Simulation summary

According to r²SCAN, crystalline GaP (F-43m) containing 6.25 Sn_Ga impurities per hundred Ga sites (1.5×10²¹ cm⁻³) (neutral dopants on a regular lattice, r2SCAN cell of the dopant-free crystal, SOC off) (remark: the same calculation in HSE06 missed its lab check) has a computed doping-induced band gap change between the host-like band edges of -0.069 eV.
At the r²SCAN+rVV10 level, the band of the torsion of OH bonded to Si (mixed with the bend of OH bonded to Al; the lower in wavenumber of 2 such; one mode per cell) at the reacting site after the step Al-O-H* + Hf(NMe2)4 → Al-O-Hf(NMe2)3* + HNMe2 (earlier: AlMe3 monomer binds at O-H and loses Me as CH4, then H2O replaces the grafted group's Me with OH, releasing CH4 (twice)) on α-cristobalite SiO₂(101) slab bearing 4.9 single silanols (≡Si-OH) per square nanometer of surface (cell area 1.6 nm²) (remark: not checked against measurements; the product may have lower forms) shows an infrared band strength per cell for out-of-plane polarisation of 0.8 km/mol.
At the r²SCAN+rVV10 level, a single W adatom on Al(111) with Zn in a quarter of its top layer (remark: not checked against measurements; a lower route may have been missed; a lower site may have been missed; the adatom is metastable, as it's lower once it enters or rearranges the surface; it may sink or react before it hops; the adatom is partly embedded, or the surface buckles under it; functionals disagree on its spin; the added element's arrangement is assumed) shows a lowest hopping diffusion barrier of 0.507 eV and an E_exch, barrier for swapping with a top-layer atom of 0.000 eV.
At the GGA-PBEsol level, the band of the antisymmetric deformation of CH3 bonded to Si (2 modes per cell) at the reacting site after the step SiH3CH3(g) → SiH3* + CH3* (at the two atoms of one dimer (bare Si and bare Si)) on otherwise H-covered Si(001)-2×1 (2.4 nm² cell) (remark: not checked against measurements; the product may have lower forms; rough, from few k-points) shows an IR band intensity per simulation cell (sum over both field directions parallel to the surface) of 8.9 km/mol.
At the r²SCAN with semicore states level, an O atom (bonded to 3 In at 2.04 to 2.10 Å) in amorphous indium gallium zinc oxide with an atomic ratio of In:Ga:Zn = 3:1:1 (defect-free, melt-quenched sample 6) (remark: such values missed their lab check; a learned potential made the glass) shows a ¹⁷O quadrupole coupling C_Q (eQV_zz/h) of 5.45 MHz.
According to PBEsol on HSE06 geometries, an As dangling bond (backed by two Ga) (charge +1; 0.8 Å into the GaAs from the interface; nearest its centre are As at 0.0 Å, Ga at 2.5 Å and As at 2.5 Å) in a stack of As-terminated GaAs(001)/Al₂O₃ heterostructure (remark: atoms' shifts narrowly missed their lab check; one small model of the interface) has a defect-induced initial-state As 3d CLS of a single atom at 4.0 Å from the centre of the defect of 0.20 eV, a defect-induced initial-state As 3d CLS of a single atom at 4.2 Å from the centre of the defect of 0.19 eV, a defect-induced initial-state Al 2p CLS of a single atom at 4.2 Å from the centre of the defect of 0.25 eV, a defect-induced initial-state Ga 2p CLS of a single atom at 4.2 Å from the centre of the defect of 0.40 eV and a defect-induced initial-state Al 2p CLS of a single atom at 4.3 Å from the centre of the defect of 0.17 eV.
At the PBEsol on r²SCAN geometries level, an Os interstitial defect in TaN (tantalum mononitride) (space group P6̄m2, #187) (remark: not checked against measurements) shows a solution energy of Os relative to bulk Os of 13.02 eV.
According to TASK on r²SCAN geometries, Tl-doped InAs (F-43m, 2.8×10²⁰ cm⁻³, 1.56% of In sites substituted) (neutral dopant repeated periodically, cell clamped at the dopant-free r2SCAN+rVV10 lattice, SO coupling ignored) (remark: not checked against measurements) has a conduction band velocity renormalization v/v_undoped at the nominal Fermi level for one electron per dopant (corrected for Brillouin-zone folding) of 0.98, a conduction-band unfolding weight at the nominal Fermi energy for one electron per impurity of 96 %, a Tl-derived fraction of the conduction band (CB) at the nominal Fermi level for one electron per impurity of 8.4 % and a projected weight of the undoped conduction band on the atom to be replaced, at the level one electron per dopant would reach of 0.9 %.